Computed values

Task: estimate the r2SCAN+rVV10 result for ordered TiS0.25Se1.25Te0.5 (Pm, #6).
Answer: density of electronic states g(E) within roughly 0.4 eV on either side of the Fermi level 0.466 states/eV per atom

Q: What does PET-OMat-S (machine-learned potential) give for Ag2CoCu (P-6m2, #187)?
A: The atomic volume is 15 Å³ per atom.

Q: What does revPBE+D3 give for AgFOSr (P4/nmm, #129)?
A: The calculated lowest direct band-gap energy E_dir is 0.426 eV.

Q: What does DFT-LDA give for Ge2S3Sc2Se2 (P3m1, #156) (+1% equibiaxial strain in (0001), other strain components zero)?
A: The strain energy is 1.890 meV per atom and the half-trace of the in-plane stress tensor (compression negative) is 1.453 GPa.

Task: estimate the r²SCAN result for As2MgO8Si (Amm2, #38) (uniaxial [010] strain of +2%).
Answer: strain energy 3.614 meV per atom and longitudinal stress in uniaxial tension (+) or compression (−) 5.395 GPa

Task: estimate the PET-OMat-S (machine-learned potential) result for Hf8N5 (P-4m2).
Answer: formation energy from the elements -1.4 eV/atom

Q: What does GGA-PBE give for CN2VW2 (Cm, #8) (+3% (010) biaxial strain)?
A: The atomic volume is 10 Å³ per atom.

Task: estimate the PBE0@PBE result for ordered HfSn0.5Si0.5O4 (I-4m2, #119) (+4.5% (100) biaxial strain).
Answer: calculated band gap 5.3 eV